Calculated properties

Formula  Space group  Method  Modulus of elasticity in shear [GPa]  E [GPa]  lab value
KMn4IrAs2 (potassium manganese iridium arsenide)  P4/mmm  r2SCAN meta-GGA  20  52  -
BaMnNi2AlAs2  I4/mmm  r2SCAN meta-GGA  37  96  -
VPtSi (vanadium platinum silicide)  Pnma  DFT-LDA  93  245  -
Ti2VO6 (titanium vanadium oxide)  Cc  r2SCAN+U  106  271  -
FeAuTe2  I-42d  r2SCAN+rVV10  12  34  -
Ba2Bi  I4/mmm  r2SCAN+rVV10  16  39  -
K4MoO4 (potassium molybdenum oxide)  P-421c  r2SCAN meta-GGA  19  50  -
Cu2HgO3 (copper mercury oxide)  C2/c  r2SCAN meta-GGA  17  46  -
Re3FeRu2B6  P-6m2  r2SCAN meta-GGA  199  489  -
Fe8GaGe2 (iron gallium germanide)  Immm  r2SCAN meta-GGA  39  107  -
rock-salt MnN  Fm-3m  r2SCAN meta-GGA  131  323  -
CuFeSc2O5 (copper iron scandium oxide)  P-6m2  r2SCAN+U+rVV10  52  142  -
MnPd2Zn3 intermetallic  Pmmm  r2SCAN meta-GGA  51  134  -
ThZr5Ni2 intermetallic  Amm2  DFT (PBEsol)  28  78  -
ZrSiO4  P2/c  r2SCAN meta-GGA  119  305  ZrSiO4 (zircon, I41/amd): shear modulus = 109 GPa (single crystal, 298 K, isotropic average, nonmetamict), Young's modulus = 195 GPa (ceramic, 298 K, monolithic, average of four samples, flexure load-deflection)
Ti5Co2NiC5 (titanium cobalt nickel carbide)  Pmma  DFT (PBEsol)  143  357  -
TlGaO3 (thallium gallium oxide)  P63/mmc  r2SCAN meta-GGA  61  164  -
SbAsSe3  P31  r2SCAN+rVV10  12  29  -
Co9Pd intermetallic  Amm2  r2SCAN meta-GGA  58  159  -
MnAu5  P-3m1  r2SCAN meta-GGA  19  54  -
NbCr2P2 (niobium chromium phosphide)  P-3  r2SCAN meta-GGA  47  110  -
CaPb2SnTe4 (calcium lead tin telluride)  P4/mmm  r2SCAN+rVV10  27  67  -
Ca2LuY2Co5C5  P42/mmc  r2SCAN meta-GGA  60  153  -
MgB2N2  R-3m  r2SCAN meta-GGA  238  547  -